Computed values

At the PBEsol level, a (110) slab of AuInSn$_{2}$ (ca. 7 Å thick, in the ordered crystal's own setting, outermost In sites occupied by Cu) (remark: doubtful) shows a density of states within about 0.2 eV of the Fermi level of 0.560 states/eV per atom. According to PBE, the (010) surface of TiMo2 (space group Fmmm) (6.9 Å film) has a density of states within about 0.2 eV of the Fermi level of 1.335 states/eV per atom. According to PBE, the (100) face of W$_{3}$GeSi$_{5}$ (space group Fmm2) (4.6-Å-thick slab) has a density of states within about 0.2 eV of the Fermi level of 0.727 states/eV per atom. According to WC, the (10-10) surface of NbMo2 (space group P-3m1) (13.1 Å film) (remark: doubtful: the cells may differ in a second way, such as a distortion that only some of them made, so their differences needn't come from the stated change) has a density of states within about 0.2 eV of the Fermi level of 0.900 states/eV per atom. At the PBE level, the (11$\bar{2}$0) face of TiAl (space group P$\bar{6}$m2) (8.5-Å-thick slab) shows a density of states within about 0.2 eV of the Fermi level of 0.892 states/eV per atom. According to PBEsol, PtNiGeSi (space group P21/m) has a density of states within about 0.2 eV of the Fermi level of 0.355 states/eV per atom. According to MS2, the (100) face of RuB2-type OsB$_{2}$ (5.7-Å-thick slab) has a density of states within about 0.2 eV of the Fermi level of 0.339 states/eV per atom. According to PBEsol, α-CaGe$_{2}$ has a density of states within about 0.2 eV of the Fermi level of 0.121 states/eV per atom.